Simulation summary

Compound, Space group, Method, Calculated band-gap energy [eV]
CuZr5Te4, P-6m2, r²SCAN+rVV10, 0.00
BaNb4O11, P6322, G0W0 with spin-orbit coupling, 4.13